tetragonal TiAl3 (I4/mmm), Hf-on-Ti substitution
functional: PBEsol on r²SCAN geometries
remark: not checked against measurements
solution energy (against bulk Hf and bulk Ti): 0.12 eV

diamond cubic Si (Fd-3m), Ga on Si's site next to interstitial C, charge -1, Cs symmetry, local vibrational mode: the 3rd highest of 3, mostly of atoms other than the defect's C
functional: DFT-r2SCAN
remark: less sure, as it changed much in a smaller cell
share of the mode's kinetic energy (on a Si 1.81 Å from the defect's C): 0.25
share of the mode's kinetic energy (on a Si 1.78 Å from the defect's C): 0.23
share of the mode's kinetic energy (on a Si 1.75 Å from the defect's C): 0.11

Hf0.5Zr0.5O2 (polar orthorhombic Pca2₁) doped with Sc on 6.25% of the cation sublattice and charge-balanced by vacancies on 1.56% of O sites, (001) film, -3% biaxial strain, one Hf15Zr15Sc2O63 SQS, lowest-barrier unconstrained switching path found, 32 f.u.
functional: r²SCAN+rVV10
remark: not checked against measurements; the path passes a structure below both polar states
switching barrier: 26.2 meV per formula unit

wurtzite Al0.75Sc0.25N with Be on 12.5% of the cation sites and compensating vacancies on 4.17% of the N sites, zero pressure, one Al30Sc12Be6N46 SQS, single-domain state
functional: r²SCAN+rVV10
clamped-ion elastic constant C33: 358 GPa

clean TiN(100) surface, reaction MoOF4 → MoOF3* + F* at a full inhibitor layer of aniline (bound by aniline → C6H6N* + ½ H2; 4.5 per nm²), A = 1.78 nm², P = 10 Pa
functional: transition-state theory on optB88-vdW//r²SCAN+rVV10
remark: not checked against measurements; from a constrained structure, not a true saddle; the adsorbed precursor is ionized, so this holds only at about one per cell; the inhibitors move aside, over an unknown barrier; the top may be a constrained point on the way into the layer; with estimated vibrations
Arrhenius activation energy of the reaction from the adsorbed state (400 °C): 1.34 eV
log10 of the rate constant of the reaction from the adsorbed state in s⁻¹ (400 °C): 2.1

β-Si3N4(0001) surface with 6.0 NH2 and 6.0 NH groups per nm², etch step (*N)2SiF2 + FNO(g) → (*N)SiF3 + *N(NO) (FNO breaking the Si-N back bond; once the site has reacted with 1 HF; the site also has a dative bond to *NH2), A = 1.50 nm² per surface cell
functional: HSE06-D3(BJ)//r²SCAN+rVV10
remark: not checked against measurements; other bonds change too
reaction energy (from the separated reactants to the product, at the best site found): -0.69 eV

TiO2 (rutile), (001) film at 50% of the full misfit strain on IrO2, space group P42/mnm, ideal rutile axes with a ≤ b, single domain, T = 0 K, constant strain
functional: DFT (LDA)
remark: the same calculation in r2SCAN+rVV10 missed its lab check; undoped rutile TiO2 comes out much too soft
permittivity between fields of ±1 MV/cm (normal to the film): 223
polarization induced by 1 MV/cm (normal to the film): 19.65 μC/cm²
energy density stored at 1 MV/cm (normal to the film): 9.31 J/cm³

aqueous-phase OH⁻ attack cleaving the Si–O linkage of a Si(OH)3-OAs(OH)2 cluster representing arsenic-doped oxide, extra explicit waters: 3, etchant: 1 M, mechanism: associative
functional: r²SCAN-D4/SMD//B3LYP-D4
remark: this method missed its lab check; the change with temperature is unreliable
log10 of the Eyring rate per bond in s⁻¹ (80 °C, 1 mol/L of etchant): 6.4

La2Ni2In (P4/mbm), r2SCAN structure
functional: r²SCAN + SOC + Boltzmann transport with a constant mean free path
remark: not checked against measurements
transverse orbital magnetoresistance Δρ/ρ (averaged over three axes, with field times mean free path at 100 T nm): 4.2 %
transverse orbital magnetoresistance Δρ/ρ (averaged over three axes, with field times mean free path at 1000 T nm): 82 %
longitudinal orbital magnetoresistance Δρ/ρ (averaged over three axes, with field times mean free path at 100 T nm): 1.4 %
longitudinal orbital magnetoresistance Δρ/ρ (averaged over three axes, with field times mean free path at 1000 T nm): 20 %

GeF(NH2)2 + F⁺ + 2e⁻ channel in the electron ionization of gas-phase GeF2(NH2)2
functional: B2GP-PLYP-D3(BJ)//ωB97X-D3(BJ)
remark: not checked against measurements
thermochemical threshold energy at 0 K: 22.94 eV

amorphous phase of InGaZnO4 (270 K/ps quench), Zn atom (with a share of the trapped electrons; neighbours O at 2.02, 2.05 and 2.08 Å; nearest metal Ga at 2.53 Å; 1.82 Å from the defect) at an O vacancy (charge 0; the missing O was bonded to 1 In, 1 Ga and 2 Zn; nearest metals Ga at 1.5 Å, Zn at 1.8 Å, In at 2.3 Å, Zn at 2.6 Å and Ga at 3.4 Å)
functional: LAK on r²SCAN geometries
remark: such values missed their lab check; a learned potential made the glass; the structure isn't a minimum in HSE06; includes a lasting rearrangement of the glass; the sign means little, as η is near 1
quadrupole coupling C_Q of ⁶⁷Zn: -12.8 MHz
field-gradient asymmetry η: 0.92

B-Ta2O5 (C2/c), Pt on Ta's site
functional: DD-RSH-CAM
distance from the Pt atom to its nearest neighbour, O (charge 0): 1.91 Å
displacement of the Pt atom from the lattice site (charge 0): 0.18 Å
distance from the Pt atom to its nearest neighbour, O (charge -1): 1.93 Å
displacement of the Pt atom from the lattice site (charge -1): 0.18 Å
distance from the Pt atom to its nearest neighbour, O (charge -2): 1.96 Å
displacement of the Pt atom from the lattice site (charge -2): 0.17 Å

Hf2Be17 (R-3m), r2SCAN structure
functional: LAK
ballistic conductance per area (across the (0001) plane): 0.397 ×10¹⁵ S/m²
ballistic conductance per area (across the (10-10) plane): 0.413 ×10¹⁵ S/m²
ballistic conductance per area (across the (11-20) plane): 0.404 ×10¹⁵ S/m²
ballistic conductance per area (across the (10-11) plane): 0.412 ×10¹⁵ S/m²

breakup of surface-bound HCN into surface-bound CH and N fragments on (021)-oriented, Si-terminated C49 TiSi2 (crystal axes chosen so that a < c < b)
functional: rev-vdW-DF2
remark: this method missed its lab check
activation barrier from the adsorbed reactant: 0.76 eV
energy of the transition state relative to the gas-phase reactant: -1.20 eV

a-In-Zn-O (cation ratio In:Zn = 1:3), O atom (neighbours Zn at 1.97 Å (which has 4 O), Zn at 2.00 Å (4 O), Zn at 2.02 Å (5 O), In at 2.11 Å (6 O)), quenched sample no. 1, free of defects, convolved with a 1 eV broadening function, energies calibrated on the observed peak of ZnO
functional: r²SCAN with a full core hole
remark: not checked against measurements; a learned potential made the glass
peak cross-section of the O K-edge absorption (1st of 4 peaks): 0.98 Mb
peak cross-section of the O K-edge absorption (2nd of 4 peaks): 0.83 Mb
peak cross-section of the O K-edge absorption (3rd of 4 peaks): 0.47 Mb
peak cross-section of the O K-edge absorption (4th of 4 peaks): 0.48 Mb

pseudomorphic Ta film on Mg(0001)
functional: RPBE
remark: the same calculation in r2SCAN+rVV10 missed its lab check on wetting
energy per atom to add monolayer 1 from the unstrained bulk metal (negative if it wets): 1.92 eV
energy per atom to add monolayer 2 from the unstrained bulk metal: -0.21 eV
energy per atom to add monolayer 3 from the unstrained bulk metal: 0.33 eV
change in surface energy from the first monolayer, against the bulk metal: 3.40 J/m²
binding energy per atom of the first monolayer against free atoms (positive if bound): 5.56 eV
energy per atom to bury the first monolayer under the substrate's top layer: -0.79 eV

CH3C(C)O* → CH3CO* + C* on Ir(111)
functional: rev-vdW-DF2
remark: not checked against measurements
reaction energy (each species adsorbed separately): -0.16 eV

transition state of the gas-phase reaction Hf(CH3)2Cp2 + SiH(OSiH3)3 → Hf(Si(OSiH3)3)(CH3)2Cp + CpH, singlet path; second reactant: a molecular model of a hydride; surface modeled: silica
functional: ωB97X-D3(BJ)
magnitude of the imaginary frequency: 56 cm-1
Hf-H distance (additional bond between the two reactants): 2.18 Å
Hf-H Mayer bond order (additional bond between the two reactants): 0.14
total Hirshfeld charge on the first reactant's atoms: 0.21 e

rocksalt GaN co-doped with 2.08% Zn on the cation sublattice and 2.08% O on the anion sublattice, no applied stress, one SQS realization with cell contents Ga47ZnN47O
functional: DFT-PBEsol
remark: the same calculation in r2SCAN+rVV10 missed its lab check
energy relative to the wurtzite phase: 840.6 meV per formula unit

Σ7 (21-30) twin boundary in WC-type TaN
functional: DFT-r2SCAN
remark: not checked against measurements; may include another fault beside the boundary; a lower structure may exist
grain boundary energy: 2.008 J/m²
excess volume per area: 0.55 Å

Al-substituted wurtzite Ga0.75Sc0.25N (16.7% cation-site substitution), 0 GPa, one Ga28Sc12Al8N48 quasirandom supercell, lowest of the unconstrained ferroelectric switching paths found, 48 formula units
functional: r²SCAN+rVV10
remark: not checked against measurements
switching barrier: 89.7 meV per formula unit

H2SO4-mediated Si–O bond hydrolysis in Si(OSiH3)(OH)2–OSiH3 (SiO2 cluster model) in water, 3 extra explicit H2O, [preassociated etchant] = 1 M, associative mechanism
functional: ωB97M-V/SMD//B3LYP-D4
remark: this method missed its lab check
Gibbs energy of the reactant complex relative to the separated reactants (25 °C): 19.9 kJ/mol
Gibbs energy of the first transition state relative to the separated reactants (Si-O forms, 25 °C): 68.9 kJ/mol
Gibbs energy of the first intermediate relative to the separated reactants (adduct, 25 °C): 63.2 kJ/mol
Gibbs energy of the second transition state relative to the separated reactants (2 H transfers, 25 °C): 72.8 kJ/mol
Gibbs energy of the second intermediate relative to the separated reactants (adduct, 25 °C): 69.0 kJ/mol
Gibbs energy of the third transition state relative to the separated reactants (Si-O breaks and H transfer, 25 °C): 70.9 kJ/mol

clean (110) facet of W, ZrCl4 adsorbed on a full inhibitor layer of butanethiol (bound by BuSH → C4H9* + S* + ½ H2; 2.7 per nm²), slab cell with a surface area of 1.48 nm²
functional: r²SCAN+rVV10
remark: not checked against measurements
molecular adsorption energy (negative if bound): -0.93 eV

atomic nitrogen overlayer on the Ni/Si-terminated (010) surface of NiSi (b < a < c setting), lateral cell area: 1.16 nm²
functional: optB88-vdW//rev-vdW-DF2
remark: not checked against measurements; the surface itself rearranges
mean formation energy per adsorbate (8.7 per nm², against N2(g)): -0.83 eV
mean formation energy per adsorbate (10.4 per nm², against N2(g)): -0.68 eV
mean formation energy per adsorbate (12.1 per nm², against N2(g)): -0.59 eV
mean formation energy per adsorbate (13.9 per nm², against N2(g)): -0.46 eV

aqueous cleavage of the Ga-N bond of Ga(OH)2(H2O)-NHGa(OH)2(H2O) (a cluster model of GaN) by NH2OH (by its O), 3 additional explicit waters, etchant concentration 1 mol/L, via initial coordination of the entering group to the metal
functional: PBE0-D3(BJ)/SMD//B3LYP-D4
remark: this method missed its lab check; the change with temperature is unreliable; the metal has fewer neighbors than in many solids, so may react far more easily than its film; the metal may hold too few waters; ωB97M-V's barriers on metals are below measured ones; forms with a further bridge, which can be much lower, were left out
log10 of the Eyring rate per bond in s⁻¹ (80 °C, 1 mol/L of etchant): 3.0

Sc3SnC (Pm-3m), r2SCAN structure
functional: r²SCAN + SOC + Boltzmann transport with a constant relaxation time
remark: the same calculation in r2SCAN missed its lab check on Hall coefficients for a constant mean free path
ordinary weak-field Hall coefficient at 295 K (negative if electron-like): -4.12 ×10⁻¹⁰ m³/C

cubic ZnSe (F-43m), slip by 1/2[1-10] on (111), shuffle set
functional: DFT-r2SCAN
remark: not checked against measurements
unstable stacking fault energy (also relaxed sideways): 758 mJ/m²
fraction of the slip at the energy's maximum (also relaxed sideways): 0.5

monoclinic ZrO2(-111) hydroxylated to 4.5 bridged OH groups/nm², surface Zr atom (bonded to 6 O, and to N of the adsorbate; 1.2 Å below the adsorbate-free surface's top heavy atom) beside the adsorbed product of the step O-Zr(NEtMe)3* + H2O → O-Zr(NEtMe)2(OH)* + HNEtMe (earlier: Zr(NEtMe)4 binds at O-H and loses NEtMe as HNEtMe), 0.75 nm⁻² coverage
functional: HSE06 ΔSCF on r²SCAN+rVV10 geometries
remark: its lab check passed, but had no case like this; the product may have lower forms; less sure for a transition metal in a compound
core-level Zr 3d5/2 binding-energy shift (relative to the substrate's own line): 0.21 eV

a 3-atom W cluster on a free monolayer of MoS2, with one top S in 16 missing, lowest form found, unreacted with the surface
functional: r²SCAN+rVV10
remark: this method missed its lab check; each separated part has a vacancy of its own; rests on an intact structure that is metastable against reacting with the surface; the flat form isn't level
binding energy per atom against isolated adatoms (positive if bound): 0.36 eV
energy to detach one atom as an isolated adatom: 0.68 eV

gaseous Ru(CO)3
functional: PW6B95-D3(BJ)//ωB97X-D3(BJ)
energy of the triplet relative to the singlet: 34.9 kJ/mol

(010) surface of fluorinated β-Ga2O3, 11.6 F atoms/nm², reaction GaBr* + F* + HBr(g) → GaBr2* + HF(g) at a top Ga atom (originally bonded to 3 F and 2 O), A = 1.37 nm² per surface cell
functional: ωB97M-V//r²SCAN+rVV10
remark: not checked against measurements; a state may be metastable; the surface is metastable, as it has a lower form
reaction energy of the ligand's uptake: -0.01 eV

a-In-Ga-O (cation ratio In:Ga = 2:1), Ga atom (neighbours O at 1.85, 1.90, 1.93, 1.94 and 2.02 Å; nearest metal In at 3.02 Å; 2.66 Å from the defect) at interstitial H (charge 0; as H on metal; nearest metals In at 2.1 Å, Ga at 2.7 Å, In at 2.8 Å, In at 3.2 Å and Ga at 3.2 Å)
functional: DFT-r2SCAN
remark: a learned potential made the glass; the structure isn't a minimum in HSE06; this method's Ga and In couplings were 30 to 70% too small in two measured radicals; the isotropic part lacks core polarization; this form is never the stable one in HSE06
isotropic ⁶⁹Ga hyperfine coupling: -37.8 MHz
principal ⁶⁹Ga hyperfine value (smallest in size): -36.5 MHz
principal ⁶⁹Ga hyperfine value (middle in size): -37.7 MHz
principal ⁶⁹Ga hyperfine value (largest in size): -39.1 MHz